{"formula": "YRhPO", "sg": "P4/nmm", "xc": "PBEsol", "formation energy [eV atom⁻¹]": -2.14}
{"formula": "Ce2Co3IrB4C2", "sg": "C222", "xc": "r2SCAN", "mean interatomic distance between cobalt and its 4 nearest neighbouring atoms [Å]": 2.076}